| compound | case | theory | result |
|---|---|---|---|
| gaseous CrCl4 | - | PBE0-D3(BJ) | μ 0.00 D; E(HOMO) -8.91 eV; calculated HOMO-LUMO energy gap 4.27 eV; ZPE 15.1 kJ/mol; absolute entropy at 298 K (standard state) 360 J/(mol K); calculated harmonic wavenumber of the strongest IR absorption band 500 cm⁻¹ |
| gaseous ScCl2(OtBu) | - | PBE0-D3(BJ) | μ 3.78 D; E(HOMO) -8.42 eV; calculated HOMO-LUMO energy gap 6.01 eV; ZPE 335.9 kJ/mol; absolute entropy at 298 K (standard state) 464 J/(mol K); calculated harmonic wavenumber of the strongest IR absorption band 1083 cm⁻¹ |
| isolated neutral Be–O diatomic system | lowest electronic state located, positive if the negative end points away from O | scalar-relativistic r2SCAN | dipole moment μ at an interatomic distance of 0.25 Å 5.24 D; dipole moment μ at an interatomic distance of 0.3 Å 5.00 D; dipole moment μ at an interatomic distance of 0.35 Å 4.84 D; dipole moment μ at an interatomic distance of 0.4 Å 4.78 D; dipole moment μ at an interatomic distance of 0.45 Å 4.79 D; dipole moment μ at an interatomic distance of 0.5 Å 4.91 D |
| gaseous AuCl(PEt3) | - | PBE0-D3(BJ) | μ 9.04 D; E(HOMO) -6.97 eV; calculated HOMO-LUMO energy gap 6.44 eV; ZPE 531.2 kJ/mol; absolute entropy at 298 K (standard state) 497 J/(mol K); calculated harmonic wavenumber of the strongest IR absorption band 3054 cm⁻¹ |
| gaseous YCp2(NMe2) | - | PBE0-D3(BJ) | μ 0.72 D; E(HOMO) -5.47 eV; calculated HOMO-LUMO energy gap 4.27 eV; ZPE 653.0 kJ/mol; absolute entropy at 298 K (standard state) 503 J/(mol K); calculated harmonic wavenumber of the strongest IR absorption band 792 cm⁻¹ |
| gaseous Ta(SiH3)I4 | - | ωB97X-D3(BJ) | μ 1.05 D |
| gaseous InCl2(dmp) | dmp: 3-dimethylaminopropyl | PBE0-D3(BJ) | μ 6.46 D; E(HOMO) -7.42 eV; calculated HOMO-LUMO energy gap 6.65 eV; ZPE 449.2 kJ/mol; absolute entropy at 298 K (standard state) 466 J/(mol K); calculated harmonic wavenumber of the strongest IR absorption band 3022 cm⁻¹ |
| isolated neutral S–Rb diatomic system | lowest electronic state located, positive if the negative end points away from Rb | scalar-relativistic r2SCAN | dipole moment μ at an interatomic distance of 0.5 Å 1.05 D; dipole moment μ at an interatomic distance of 0.6 Å 2.69 D; dipole moment μ at an interatomic distance of 0.7 Å 2.88 D; dipole moment μ at an interatomic distance of 0.8 Å 2.49 D; dipole moment μ at an interatomic distance of 0.9 Å 2.03 D; dipole moment μ at an interatomic distance of 1 Å 1.85 D |
| gaseous Ni(CH3N(CH3)CH2CH(CH2)O)(dmap) | dmap: 1-dimethylamino-2-propoxide | ωB97X-D3(BJ) | μ 0.46 D |
| isolated neutral H–Ir diatomic system | lowest electronic state located, positive if the negative end points away from Ir | scalar-relativistic r2SCAN | dipole moment μ at an interatomic distance of 1.3 Å 1.11 D |
| isolated neutral H–C diatomic system | lowest electronic state located, positive if the negative end points away from C | scalar-relativistic r2SCAN | dipole moment μ at an interatomic distance of 0.6 Å -0.20 D; dipole moment μ at an interatomic distance of 0.7 Å -0.28 D; dipole moment μ at an interatomic distance of 0.8 Å -0.36 D; dipole moment μ at an interatomic distance of 0.9 Å -1.81 D |
| gaseous VMeCl3 | - | PBE0-D3(BJ) | μ 1.66 D; E(HOMO) -7.68 eV; calculated HOMO-LUMO energy gap 3.61 eV; ZPE 102.6 kJ/mol; absolute entropy at 298 K (standard state) 384 J/(mol K); calculated harmonic wavenumber of the strongest IR absorption band 455 cm⁻¹ |